BaMoOF4 [Pbcm]
functional: hybrid DFT (HSE06)
sizes of the largest moments within atomic spheres (Mo): 1.08 μB